DFT-LDA predicts that AuAsS2 (Cm) (on the lattice of AuPS2) has a D(E) averaged from about 0.2 eV below to about 0.2 eV above EF of 0.116 states/eV per atom and a ⟨vF⟩ of 4.090 10⁵ m/s.
DFT (PBEsol) predicts that Ta7Pt (I4/mmm) (-1.5% uniaxial strain along [100]) has a D(E) averaged from about 0.2 eV below to about 0.2 eV above EF of 0.678 states/eV per atom, an E(ε) − E(0) of 2.941 meV atom⁻¹ and a uniaxial stress σ (positive in tension) of -3.506 GPa.
r²SCAN+SOC gives ScPt6Cu (P4/mmm) a D(E) averaged from about 0.2 eV below to about 0.2 eV above EF of 0.891 states/eV per atom.
HSE06 hybrid DFT predicts that LiSnP (R-3m) has a D(E) averaged from about 0.2 eV below to about 0.2 eV above EF of 0.055 states/eV per atom.
r²SCAN+D3(BJ)-ATM predicts that RhPt3 (Pm-3m) has a D(E) averaged from about 0.2 eV below to about 0.2 eV above EF of 1.693 states/eV per atom, a ⟨vF⟩ of 3.616 10⁵ m/s, a direction-averaged Drude plasma frequency of 8.210 eV and a directionally averaged resistivity–mean free path product of 3.703 10⁻¹⁶ Ω m².
DFT (PBEsol) gives B2 CoGa (Pm-3m) (+4.5% shear strain between [001] and [110]) a D(E) averaged from about 0.2 eV below to about 0.2 eV above EF of 0.702 states/eV per atom, a ⟨vF⟩ of 2.654 10⁵ m/s, an E(ε) − E(0) of 9.170 meV atom⁻¹ and a τ of 5.669 GPa.
DFT-LDA gives Ta3Cr (P4/mmm) (+2% biaxial strain in the (100) plane) a D(E) averaged from about 0.2 eV below to about 0.2 eV above EF of 1.136 states/eV per atom, a ⟨vF⟩ of 4.586 10⁵ m/s, an E(ε) − E(0) of 9.752 meV atom⁻¹ and an average in-plane stress (σxx + σyy)/2 (tensile > 0) of 5.337 GPa.
mBEEF gives CuAl (P4mm) a D(E) averaged from about 0.2 eV below to about 0.2 eV above EF of 0.297 states/eV per atom.
rVV10 gives TaMo5 (Cmmm) (at 10 GPa) a D(E) averaged from about 0.2 eV below to about 0.2 eV above EF of 0.497 states/eV per atom.
DFT-LDA gives Mn3PdC (Pm-3m) (remark: not the ground state) a D(E) averaged from about 0.2 eV below to about 0.2 eV above EF of 1.407 states/eV per atom, a maximum local spin moment of 0.000 μB and a spin polarization P close to the Fermi level of -10.09 %.
HSE06 hybrid DFT gives V3B2 (P4/mbm) a D(E) averaged from about 0.2 eV below to about 0.2 eV above EF of 0.245 states/eV per atom.
r2SCAN meta-GGA gives YCo2Ag (P4/mmm) (remark: doubtful: it relaxed to a cell whose proportions differ from the given one's by over 8%) a D(E) averaged from about 0.2 eV below to about 0.2 eV above EF of 0.683 states/eV per atom, a ⟨vF⟩ of 3.674 10⁵ m/s, a spin polarization P close to the Fermi level of -43.71 % and a maximum local spin moment of 1.554 μB.
HSE06 hybrid DFT gives A15 Nb3Sn (Pm-3n) (+0.8% uniaxial strain along [001]) a D(E) averaged from about 0.2 eV below to about 0.2 eV above EF of 1.043 states/eV per atom.
AM05 gives V2Rh3 (Immm) a D(E) averaged from about 0.2 eV below to about 0.2 eV above EF of 1.069 states/eV per atom.
DFT (PBEsol) predicts that InGa4P2Sb3 (R3m) has a D(E) averaged from about 0.2 eV below to about 0.2 eV above EF of 0.034 states/eV per atom.
HSEsol predicts that RhPt2Zn (Cmmm) (-3% biaxial strain in the (001) plane) has a D(E) averaged from about 0.2 eV below to about 0.2 eV above EF of 0.539 states/eV per atom, a ⟨vF⟩ of 6.212 10⁵ m/s, an E(ε) − E(0) of 33.26 meV atom⁻¹ and an average in-plane stress (σxx + σyy)/2 (tensile > 0) of -14.01 GPa.
r2SCAN meta-GGA gives FePt3B2 (Fmm2) (on the lattice of FeNi3B2) a D(E) averaged from about 0.2 eV below to about 0.2 eV above EF of 0.470 states/eV per atom, a spin polarization P close to the Fermi level of -25.70 % and a maximum local spin moment of 2.056 μB.
DFT-LDA gives Co3Si (P6_3/mmc) a D(E) averaged from about 0.2 eV below to about 0.2 eV above EF of 1.086 states/eV per atom.
HSE06 hybrid DFT predicts that Ti2MoAlN2 (Imm2) has a D(E) averaged from about 0.2 eV below to about 0.2 eV above EF of 0.387 states/eV per atom, a polycrystalline shear modulus in the Voigt-Reuss-Hill approximation of 86.16 GPa, a VRH Young's modulus of 227.2 GPa, a ν_VRH of 0.318, a longitudinal sound velocity vl (polycrystalline) of 7.502 km s⁻¹ and a polycrystalline transverse sound velocity of 3.873 km s⁻¹.
r2SCAN meta-GGA predicts that Hf4RhCu (P4/mmm) (on the lattice of Hf4RhAu) has a D(E) averaged from about 0.2 eV below to about 0.2 eV above EF of 0.584 states/eV per atom, a direction-averaged Drude plasma frequency of 3.696 eV, a ħω_p,ab of 4.153 eV, a c-axis unscreened plasma energy of 2.547 eV, a directionally averaged resistivity–mean free path product of 15.96 10⁻¹⁶ Ω m² and a ρλ perpendicular to the c-axis of 12.69 10⁻¹⁶ Ω m².
LDA (VWN) predicts that Mo4InC2As (P-6m2) has a D(E) averaged from about 0.2 eV below to about 0.2 eV above EF of 0.598 states/eV per atom.
rev-vdW-DF2 gives Co3Zn (P4/mmm) a D(E) averaged from about 0.2 eV below to about 0.2 eV above EF of 1.197 states/eV per atom, a ⟨vF⟩ of 2.494 10⁵ m/s, a spin polarization P close to the Fermi level of -68.03 % and a maximum local spin moment of 1.605 μB.
DFT-LDA predicts that Mo3CuAl2 (P2/m) has a D(E) averaged from about 0.2 eV below to about 0.2 eV above EF of 0.549 states/eV per atom.
HISS+SOC gives Zr2Al3 (P4/m) a D(E) averaged from about 0.2 eV below to about 0.2 eV above EF of 0.406 states/eV per atom.
WC gives NbPtAl2 (P4/mmm) (+1.5% uniaxial strain along [001]) a D(E) averaged from about 0.2 eV below to about 0.2 eV above EF of 0.465 states/eV per atom, a ⟨vF⟩ of 4.275 10⁵ m/s and a uniaxial stress σ (positive in tension) of 0.500 GPa.
PBEsol+SOC predicts that MgZrRu4 (F-43m) has a D(E) averaged from about 0.2 eV below to about 0.2 eV above EF of 1.143 states/eV per atom.
DFT (PBEsol) predicts that AuAl (P6_3/mmc) (on the lattice of AuSn) has a D(E) averaged from about 0.2 eV below to about 0.2 eV above EF of 0.531 states/eV per atom, a ⟨vF⟩ of 8.269 10⁵ m/s, a direction-averaged Drude plasma frequency of 7.162 eV, a ħω_p,ab of 7.404 eV, a c-axis unscreened plasma energy of 6.651 eV and a directionally averaged resistivity–mean free path product of 9.446 10⁻¹⁶ Ω m².
HSE06 hybrid DFT gives ordered SnS0.2Se0.4Te0.4 (R3m) (on the lattice of Ge5SSe2Te2) a D(E) averaged from about 0.2 eV below to about 0.2 eV above EF of 0.109 states/eV per atom.
HSE06 hybrid DFT predicts that Sc3Zr (Pmm2) has a D(E) averaged from about 0.2 eV below to about 0.2 eV above EF of 1.289 states/eV per atom and a ⟨vF⟩ of 2.477 10⁵ m/s.
TASK gives Pt2Si (I4/mmm) a D(E) averaged from about 0.2 eV below to about 0.2 eV above EF of 0.218 states/eV per atom and a ⟨vF⟩ of 12.18 10⁵ m/s.
DFT-LDA gives WC-type ZrTe (+0.8% biaxial strain in the (10-10) plane) a D(E) averaged from about 0.2 eV below to about 0.2 eV above EF of 0.141 states/eV per atom, an E(ε) − E(0) of 1.725 meV atom⁻¹ and an average in-plane stress (σxx + σyy)/2 (tensile > 0) of 1.527 GPa.
r2SCAN meta-GGA gives LiPd2Sn (Fm-3m) a D(E) averaged from about 0.2 eV below to about 0.2 eV above EF of 0.375 states/eV per atom and a ⟨vF⟩ of 9.267 10⁵ m/s.